Simulation summary

Q: What does PBE give for a freestanding sheet of SnSe2?
A: The a is 3.869 angstrom, the average nearest-neighbor distance is 2.746 angstrom, the vertical distance between the top and bottom atoms is 3.192 angstrom, the shortest Sn nearest-neighbour distance is 2.746 angstrom and the maximum distance from Sn to its first-shell neighbors is 2.746 angstrom.

Task: estimate the PBE result for FeZnSSe (No. 8) (+1.6% biaxial strain in the (001) plane).
Answer: maximum distance from S to its first-shell neighbors 2.374 angstrom and strain component in the direction normal to (001) -1.093 %